First-principles data

CoSi thermal ALD with alternating Co₂(CO)₈ and SiH₃CH₃ pulses, Co₂(CO)₈ first, on CoSi(100) with mixed Co–Si termination, doses: 10 Pa for 2 s then 100 Pa for 10 s, with 5 s purges by a mean-field microkinetic model on optB88-vdW//rev-vdW-DF2 (worse than guessing on published processes) (remark: this model missed its lab check; growth from the precursor alone may be false; the model has no sink for the precursor's carbon, so any that stays limits growth; saturation is unsure, as dense layers rebuild the surface; unlimited, CVD-like growth from an endless supply of gas, off the film's composition, with solid C favoured; not yet steady) → net Co growth per cycle (200 °C) 0.38 atoms/nm², net Si growth per cycle (200 °C) 0.76 atoms/nm²